DFT results

The reaction O-H* + ZrCp(NMe2)3 → O-Zr(C5H5)(NMe2)2* + HNMe2 (ZrCp(NMe2)3 = (cyclopentadienyl)tris(dimethylamido)zirconium) at a full inhibitor layer of (dimethylamino)trimethylsilane (bound by SiMe3(NMe2) + H* → SiC3H9* + C2H7N; 2.5 per nm²), less one molecule per cell, on amorphous HfO2 with 6.7 OH per nm² (1.19 nm² cell, gas at 10 Pa) was studied in transition-state theory on ωB97M-V//r²SCAN+rVV10 (remark: not checked against measurements; a higher saddle may lie on the way; an unconfirmed saddle; one patch of a glass that a learned potential made; with estimated vibrations), where its Ea(from adsorbed state, 250 °C) in the Arrhenius rate law equals 0.56 eV, its log10 of the first-order rate constant for reaction of the adsorbed species, in s⁻¹, at 250 °C equals 3.8, its log10 of the rate constant of the reverse reaction in s⁻¹ at 250 °C equals 6.1 and its log10 of the reactive uptake coefficient at 250 °C equals -3.9.

Within optB88-vdW//r²SCAN+rVV10, the reaction TiBr4 → TiBr3* + Br* at a full inhibitor layer of butanethiol (bound by BuSH → C4H9S* + ½ H2; 5.6 per nm²), less one molecule per cell, on clean TiN(100) (1.78 nm² cell) (remark: not checked against measurements; an unconfirmed saddle; the inhibitors move aside, over an unknown barrier; the reference layer relaxed to a lower form) is found to have a TS energy relative to separated reactants of 0.57 eV, an activation barrier from the adsorbed state of 1.18 eV and a shift of the transition-state energy by the inhibitor, inhibited less uninhibited surface, each at its best site of 3.55 eV.

The reaction O-[C3H9Si]* + Cu(hfac)2 → O-Cu(hfac)* + [C3H9Si]hfac (Cu(hfac)2 = bis(hexafluoroacetylacetonato)copper) at a full inhibitor layer of (dimethylamino)trimethylsilane (bound by SiMe3(NMe2) + H* → SiC3H9* + C2H7N; 0.7 per nm²) on methylated amorphous SiO2 with 2.8 Si-CH3/nm² and 1.4 OH/nm² (model of SiOCH) (1.45 nm² cell, gas at 10 Pa) was studied in transition-state theory on rev-vdW-DF2//r²SCAN+rVV10 (remark: not checked against measurements; an unconfirmed saddle; crowded by its periodic images; one patch of a glass that a learned potential made; the slab may have a lower form; with estimated vibrations), where its log10 of the first-order rate constant for reaction of the adsorbed species, in s⁻¹, at 250 °C equals -6.7.

The reaction [C5H4N]* + Mo(cht)(CO)3 → [C5H4N]Mo(cht)(CO)2* + CO (Mo(cht)(CO)3 = tricarbonyl(cycloheptatriene)molybdenum) at a full inhibitor layer of pyridine (bound by pyridine → C5H4N* + ½ H2; 4.7 per nm²) on bare W(110) surface (1.48 nm² cell) was studied in rev-vdW-DF2//r²SCAN+rVV10 (remark: not checked against measurements; a higher saddle may lie on the way; a spectator ligand has slipped on or left its metal; an unconfirmed saddle), where its TS energy relative to separated reactants equals 2.40 eV and its activation barrier from the adsorbed state equals 2.94 eV.

Within transition-state theory on HSE06-D3(BJ)//r²SCAN+rVV10, the reaction O-H* + MoO2(acac)2 → O-MoO2(acac)* + Hacac (MoO2(acac)2 = bis(acetylacetonato)dioxomolybdenum) at a full inhibitor layer of acetylacetone (enol) (bound by Hacac + OH* → C5H7O2* + H2O; 3.6 per nm²) on a-Al2O3 with an OH site density of 7.2 sites/nm² (1.11 nm² cell, gas at 10 Pa) (remark: not checked against measurements; crowded by its periodic images; one patch of a glass that a learned potential made; the slab has a lower form; with estimated vibrations) is found to have a log10 of the site-normalised net rate (s⁻¹) at 150 °C, parallel reactions not considered of -27.3, a log10 of the site-normalised net rate (s⁻¹) at 250 °C, parallel reactions not considered of -22.9 and a log10 of the site-normalised net rate (s⁻¹) at 350 °C, parallel reactions not considered of -20.0.

Within rev-vdW-DF2//r²SCAN+rVV10, the reaction HfCp2Me2 → HfC11H13* + CH3* (HfCp2Me2 = bis(cyclopentadienyl)dimethylhafnium) at a full inhibitor layer of pyridine (bound by pyridine → C5H4N* + ½ H2; 4.7 per nm²), less one molecule per cell, on bare Cu(111) surface (1.48 nm² cell) (remark: not checked against measurements; a surface atom is drawn up, over an unknown barrier; from a constrained structure, not a true saddle) is found to have a TS energy relative to separated reactants of 3.24 eV, an activation barrier from the adsorbed state of 3.84 eV and a shift of the transition-state energy by the inhibitor, inhibited less uninhibited surface, each at its best site of 3.18 eV.

Within rev-vdW-DF2//r²SCAN+rVV10, the reaction SnCl4 → SnCl3* + Cl* (opening one of the surface's Si-Si bonds) on Si(100)-(2×1) with two Cl per dimer, one on each dimer atom (1.18 nm² cell) (remark: r2SCAN+rVV10 missed its lab check on barriers; an approximate top, which may be no true saddle; its electronic state is in doubt) is found to have an activation barrier from the adsorbed state of 1.77 eV and a TS energy relative to separated reactants of 1.48 eV.

Within r²SCAN+rVV10, tricarbonyl(trimethylenemethane)ruthenium adsorbed on a full inhibitor layer of hexafluoroacetylacetone (enol) (bound by Hhfac → C5HO2F6* + ½ H2; 2.5 per nm²) on bare Ru(0001) surface (1.57 nm² cell) (remark: not checked against measurements) is found to have a molecular ΔE_ads (negative for binding) of -0.49 eV.

The initial uptake of tricarbonyl(trimethylenemethane)ruthenium with no inhibitor on bare Ta(110) versus amorphous SiO2 with 4.1 OH per nm² (precursor at 10 Pa) was studied in transition-state theory on rev-vdW-DF2//r²SCAN+rVV10 (no better than guessing on published processes) (remark: this method missed its lab check on sticking probabilities; first steps on ideal surfaces, not a film's selectivity; one patch of a glass that a learned potential made; the limits are for a further step that takes 1 s or no time; the reference surface relaxed to a lower form; the slab has a lower form; this approach missed its lab check on selectivity; uptake on Ta(110) may be too high), where its lower limit of log10 of the uptake-rate ratio Ta(110)/SiO2 at 250 °C equals 7.9, its lower limit of log10 of the uptake-rate ratio Ta(110)/SiO2 at 350 °C equals 7.5, its upper bound of log_10(r_Ta(110)/r_SiO2), r = uptake rate, at 250 °C equals 10.3 and its upper bound of log_10(r_Ta(110)/r_SiO2), r = uptake rate, at 350 °C equals 11.6.

Within rev-vdW-DF2//r²SCAN+rVV10, the reaction Ru(C5H5)* + H2 → RuH(C5H5)* + H* (with that H on an atom that held the fragment) on β-Si3N4(0001) with 6.0 OH and 6.0 NH per nm², carrying the product of O-H* + RuCp2 → O-Ru(C5H5)* + CpH (1.50 nm² cell) (remark: not checked against measurements; a higher saddle may lie on the way; an unconfirmed saddle; the slab has a lower form) is found to have an activation barrier from the adsorbed state of 1.05 eV and a TS energy relative to separated reactants of 0.55 eV.

Within transition-state theory on r²SCAN+rVV10, the reaction MoCl5 → MoCl4* + Cl* at a full inhibitor layer of ethanol (bound by EtOH + OH* → C2H5O* + H2O; 4.5 per nm²), less one molecule per cell, on hydroxylated m-ZrO2(-111), bridging OH coverage 4.5 nm⁻² (1.33 nm² cell, gas at 10 Pa) (remark: not checked against measurements; from a constrained structure, not a true saddle; in the adsorbed product the ligand only bridges to the surface; no saddle was found; other bonds change too; the product can fall back, so it assumes a further step that takes 1 s; with estimated vibrations) is found to have a log10 of the site-normalised net rate (s⁻¹) at 250 °C, parallel reactions not considered of 4.1, a log10 of the site-normalised net rate (s⁻¹) at 400 °C, parallel reactions not considered of 4.1 and a log10 of the site-normalised net rate (s⁻¹) at 550 °C, parallel reactions not considered of 2.3.

Within HSE06-D3(BJ)//r²SCAN+rVV10, the reaction [C6H6N]* + Ru(tmm)(CO)3 → [C6H6N]Ru(tmm)(CO)2* + CO (Ru(tmm)(CO)3 = tricarbonyl(trimethylenemethane)ruthenium) at a full inhibitor layer of aniline (bound by aniline + OH* → C6H6N* + H2O; 4.3 per nm²), less one molecule per cell, on a-InGaZnO4 with an OH site density of 6.9 sites/nm² (1.16 nm² cell) (remark: not checked against measurements; a spectator ligand has slipped on or left its metal; one patch of a glass that a learned potential made; the slab has a lower form) is found to have a ΔEr for forming the adsorbed products from the non-interacting reactants of 2.56 eV and a reaction energy from the separated reactants to the separated products of 2.71 eV.

Within r²SCAN+rVV10, the reaction [C2H5O]* + HfCl4 → Cl* + [C2H5O]HfCl3 at a full inhibitor layer of ethanol (bound by EtOH + OH* → C2H5O* + H2O; 3.4 per nm²) on amorphous MoO3 with 4.1 OH per nm² (a model of molybdenum's native oxide) (1.46 nm² cell) (remark: not checked against measurements; from a constrained structure, not a true saddle; one patch of a glass that a learned potential made) is found to have a TS energy relative to separated reactants of -0.64 eV and an activation barrier from the adsorbed state of 1.10 eV.

The reaction [C6H6N]* + MoO2Cl2 → Cl* + [C6H6N]MoO2Cl at a full inhibitor layer of aniline (bound by aniline + OH* → C6H6N* + H2O; 3.6 per nm²), less one molecule per cell, on wurtzite-type CoO(0001) surface with a bridging OH coverage of 5.7 nm⁻² (model of the native oxide of Co) (1.40 nm² cell) was studied in optB88-vdW//r²SCAN+rVV10 (remark: not checked against measurements; other bonds change too; this method nearly closes the oxide's gap), where its reaction energy from the separated reactants to the separated products equals 0.00 eV.

The reaction Hf(NMe2)4 → Hf(NMe2)3* + NMe2* (Hf(NMe2)4 = tetrakis(dimethylamido)hafnium) at a full inhibitor layer of butanal (bound by butanal → C4H7O* + ½ H2; 6.1 per nm²), less one molecule per cell, on bare Co(0001) surface (1.47 nm² cell, gas at 10 Pa) was studied in transition-state theory on r²SCAN+rVV10 (remark: not checked against measurements; a structure isn't fully relaxed; from a constrained structure, not a true saddle; the reference layer relaxed to a lower form; with estimated vibrations), where its log10 of the prefactor of the reaction from the adsorbed state in s⁻¹ at 250 °C equals 9.9 and its log10 of the first-order rate constant for reaction of the adsorbed species, in s⁻¹, at 250 °C equals -29.9.